Simulation summary

[r2SCAN+rVV10] I-42d CuBSe2(110) on P21/c La2SiO5(10-1): work of separation = 0.523 J m-2, minimum interfacial distance = 1.99 Å, interface dipole potential step ΔV = 0.410 eV
[r2SCAN+rVV10] cubic lithium chloride (100) deposited on tetragonal silver zinc tin sulfide (001): work of separation = 0.288 J m-2, minimum interfacial distance = 2.91 Å, interface dipole potential step ΔV = -0.463 eV
[r2SCAN+rVV10] rhombohedral alumina(0001) deposited on rhombohedral barium hexafluorosilicate (11-20): work of separation = 0.904 J m-2, minimum interfacial distance = 1.78 Å, interface dipole potential step ΔV = -1.36 eV
[r2SCAN+rVV10] Zr3Te2 homobilayer (remark: this method failed a lab check: work of separation): work of separation = 0.441 J m-2
[r2SCAN+rVV10] cubic molybdenum(110) deposited on hexagonal tungsten disulfide (0001) (remark: this method failed a lab check: work of separation): work of separation = 1.42 J m-2
[r2SCAN+rVV10] tetragonal dihafnium silicide (001) deposited on cubic calcium oxide (100) (remark: this method failed a lab check: work of separation): work of separation = 1.27 J m-2
[r2SCAN+rVV10] cubic titanium nitride (100) deposited on cubic cesium fluoride (100), fit 2 (remark: this method failed a lab check: work of separation): work of separation = 0.373 J m-2
[r2SCAN+rVV10] tungsten(110) (Im-3m) deposited on rhombohedral alumina(01-12) (remark: this method failed a lab check: work of separation): work of separation = 2.09 J m-2
[r2SCAN+rVV10] rhombohedral indium fluoride (10-14) deposited on rhombohedral barium hexafluorostannate (01-12): work of separation = 1.12 J m-2, minimum interfacial distance = 2.13 Å, interface dipole potential step ΔV = 1.01 eV
[r2SCAN+rVV10] Fm-3m PbF2(111) on F-43m InAs(111)A, fit 3: work of separation = 0.737 J m-2, minimum interfacial distance = 2.25 Å, interface dipole potential step ΔV = -0.592 eV
[r2SCAN+rVV10] orthorhombic bismuth indate (100) deposited on tetragonal strontium disulfide (112): work of separation = 1.35 J m-2, minimum interfacial distance = 2.42 Å, interface dipole potential step ΔV = 0.614 eV
[r2SCAN+rVV10] cubic scandium trialuminide (111) deposited on hexagonal silicon nitride (10-10) (remark: this method failed a lab check: work of separation): work of separation = 2.36 J m-2